| Crystal | Case | Method | Hydrogen-bond distance to the H of the donor O–H group [Å] | z coordinate relative to the highest non-hydrogen atom of the slab without adsorbate [Å] |
|---|---|---|---|---|
| OH-terminated α-cristobalite SiO2(101) bearing 4.9 single Si–OH groups per square nanometer | Cl atom (bonded to Hf; accepting an H bond from O; Cl-Hf 2.37 Å; one of 2 alike) of intact adsorbed HfCl4, coverage 0.61 per nm² | r2SCAN+rVV10 | 2.44 | 1.6 |